With r2SCAN+rVV10, we obtain for In2AlGaS2Se2 [Pm] (remark: doubtful: it includes the strain energy of another functional's geometry) an alloy formation enthalpy from the Pm parent compounds InGaSSe and InAlSSe of 3.683 meV per atom.